Computed values

When H₃O⁺-promoted hydrolysis of the Si–O bond in the Al silicate model cluster Si(OH)₃-OAl(OH)₂(H₂O) in water (3 extra explicit H2O, [etchant] = 1 M, associative alternative to the lowest pathway found) is calculated with ωB97M-V/SMD//B3LYP-D4 (remark: this method missed its lab check; the metal has fewer neighbors than in many solids, so may react far more easily than its film; the metal may hold too few waters; forms with a further bridge, which can be much lower, were left out), the Gibbs energy barrier at 25 °C (largest rise from the reactants or any minimum reached first) is 82.7 kJ/mol.
We ran LC-ωPBE-D3(BJ)/SMD//B3LYP-D4 on the aqueous cleavage of the In-N bond of In(OH)F(H2O)-NHIn(OH)2(H2O) (a cluster model of InN) by acid hydrolysis with H3O⁺ (3 further explicit waters, etchant at 1 mol/L, hydrolysis) (remark: this method missed its lab check; the metal has fewer neighbors than in many solids, so may react far more easily than its film; the metal may hold too few waters; ωB97M-V's barriers on metals are below measured ones; forms with a further bridge, which can be much lower, were left out) and found that its Gibbs energy barrier at 25 °C (largest rise from the reactants or any minimum reached first) is 75.8 kJ/mol and its log10 of the Eyring rate per bond in s⁻¹ (25 °C, 1 mol/L of etchant) is -0.5.